Simulation summary

formula & space group & system & method & result & lab value \\
\hline
CuGaC$_4$N$_4$ & P$\bar{4}$3m & ε_[111] = +0.75%, uniaxial & PBEsol & lowest optical phonon frequency at Γ (imaginary shown as negative) 71.00 cm-1; ε$_∞$ (isotropic average) 2.902; mean long-wavelength refractive index 1.704; birefringence n$_∥$ − n$_⊥$ relative to the optic axis 0.008 & - \\
ScAlN2 & R-3m & - & PBEsol & lowest optical phonon frequency at Γ (imaginary shown as negative) 217.2 cm-1; κ$_l$,avg (300 K) 27.70 W/(m·K); lattice thermal conductivity κ$_⊥$ (normal to c) at room temperature 27.77 W/(m·K); phonon thermal conductivity along the c-axis at room temperature 27.57 W/(m·K); orientation-averaged phonon thermal conductivity at room temperature for isotopically pure material 27.70 W/(m·K) & - \\
HfRuRhGa & F$\bar{4}$3m & under biaxial strain of +4.5% in the (001) plane & HSE06 & lowest optical phonon frequency at Γ (imaginary shown as negative) 143.5 cm-1 & - \\
WNi$_4$ & I4/m & - & MACE-MPA-0 (machine-learned potential) & lowest optical phonon frequency at Γ (imaginary shown as negative) 132.1 cm-1 & - \\
BaSe$_3$ & P$\bar{4}$2$_1$m & - & PBEsol & lowest optical phonon frequency at Γ (imaginary shown as negative) 59.39 cm-1 & - \\
2H-SiC & P63mc & - & PBEsol & lowest optical phonon frequency at Γ (imaginary shown as negative) 253.4 cm-1; κ$_l$,avg (300 K) 492.4 W/(m·K); lattice thermal conductivity κ$_⊥$ (normal to c) at room temperature 510.9 W/(m·K); phonon thermal conductivity along the c-axis at room temperature 455.4 W/(m·K); orientation-averaged phonon thermal conductivity at room temperature for isotopically pure material 558.0 W/(m·K) & SiC (6H, P63mc): thermal conductivity 4.9 W/(cm K) (in the basal plane, 298 K), thermal conductivity 273 W/(m K) (single crystal, along c, 300 K, semi-insulating); SiC (α, P63mc): thermal conductivity 490 W/(m K) (300 K) \\
AgTeF$_6$ & Fm$\bar{3}$m & (111)-plane biaxial strain: +2.4%, cell clamped out of plane & r2SCAN & lowest optical phonon frequency at Γ (imaginary shown as negative) 54.89 cm-1 & - \\
YPtPdIn & F$\bar{4}$3m & - & BEEF-vdW & lowest optical phonon frequency at Γ (imaginary shown as negative) 69.94 cm-1 & - \\
LaPdMnGe$_2$ & I$\bar{4}$m2 & P = 10 GPa & MACE-MPA-0 (machine-learned potential) & lowest optical phonon frequency at Γ (imaginary shown as negative) 93.26 cm-1 & - \\
BaSrO$_4$ & Cmmm & under biaxial strain of -0.5% in the (100) plane & LDA & lowest optical phonon frequency at Γ (imaginary shown as negative) -128.6 cm-1; ε$_∞$ (isotropic average) 3.588; mean long-wavelength refractive index 1.894 & - \\
LaCo$_3$Pd$_2$ & Cmmm & - & MACE-MPA-0 (machine-learned potential) & lowest optical phonon frequency at Γ (imaginary shown as negative) 74.72 cm-1 & - \\
Cs2AuInH6 & Cm & - & r2SCAN & lowest optical phonon frequency at Γ (imaginary shown as negative) 34.92 cm-1; ε$_∞$ (isotropic average) 3.057; mean long-wavelength refractive index 1.748 & - \\
CH$_2$As$_4$ & Pm & - & vdW-DF3-opt1 & lowest optical phonon frequency at Γ (imaginary shown as negative) 26.48 cm-1 & - \\
NbCoGa2 & P4/mmm & - & HSE06 & lowest optical phonon frequency at Γ (imaginary shown as negative) 113.9 cm-1 & - \\
LaSc$_5$O$_9$ & Cm & ε_[010] = -1.6%, uniaxial & r2SCAN & lowest optical phonon frequency at Γ (imaginary shown as negative) 98.66 cm-1; ε$_∞$ (isotropic average) 4.623; mean long-wavelength refractive index 2.150 & - \\
SrHfF$_6$ & R$\bar{3}$m & - & r2SCAN & lowest optical phonon frequency at Γ (imaginary shown as negative) -68.64 cm-1; ε$_∞$ (isotropic average) 2.297; mean long-wavelength refractive index 1.516; birefringence n$_∥$ − n$_⊥$ relative to the optic axis 0.027 & - \\
AgY$_2$ & P4/mmm & - & PET-MAD-S 1.6 (machine-learned potential) & lowest optical phonon frequency at Γ (imaginary shown as negative) 58.23 cm-1 & - \\
Sc$_3$TaN$_4$ & Cmmm & - & PBEsol & lowest optical phonon frequency at Γ (imaginary shown as negative) 166.9 cm-1; electron-phonon coupling strength λ 0.498; mean free path of electrons at room temperature 8.550 nm & - \\
MgAuZn2Se4 & I-42m & -1.2% biaxial strain in the (001) plane & PET-OMAD-S (machine-learned potential) & lowest optical phonon frequency at Γ (imaginary shown as negative) 35.99 cm-1 & - \\
CdZn$_2$SeTe$_2$ & P2 & ε_[010] = +2.4%, uniaxial & PET-OMAD-S (machine-learned potential) & lowest optical phonon frequency at Γ (imaginary shown as negative) 26.47 cm-1 & - \\
TiAgF$_6$ & P$\bar{1}$ & - & HISS & lowest optical phonon frequency at Γ (imaginary shown as negative) 44.81 cm-1 & - \\
Mg$_2$CdZn$_2$Te$_5$ & I$\bar{4}$m2 & - & HSE06 & lowest optical phonon frequency at Γ (imaginary shown as negative) 35.24 cm-1 & - \\
SrBiSe$_3$ & C2/m & - & PET-OMat-S (machine-learned potential) & lowest optical phonon frequency at Γ (imaginary shown as negative) 43.16 cm-1 & - \\
MgLa$_3$O & Pm$\bar{3}$m & - & SG4 & lowest optical phonon frequency at Γ (imaginary shown as negative) 78.25 cm-1 & - \\